Computed values

Formula & Symmetry & Case & Functional & Remark & Result \\
\hline
Heusler Co$_{2}$FeSi & - & Sb$_{Co}$ defect, 1 in 16 & DFT (PBEsol) & doubtful & net spin moment of the cell 39.14 μB \\
Ba$_{3}$Hf$_{2}$MnO$_{9}$ & P$\bar{3}$m1 & neutral Cu$_{i}$ defect, 30-atom cell & r2SCAN meta-GGA & - & net spin moment of the cell 7 μB; largest spin moment on one atom 3.632 μB \\
chalcopyrite CdGeP$_{2}$ & - & Hf$_{Cd}$ defect, 1 in 16 & r2SCAN+rVV10 & - & net spin moment of the cell 2 μB; largest spin moment on one atom 0.553 μB \\
wolframite-type MgWO4 & P2/c & In substituting for W, 1 in 4 & r2SCAN-L & - & net spin moment of the cell 3 μB; largest spin moment on one atom 0.669 μB \\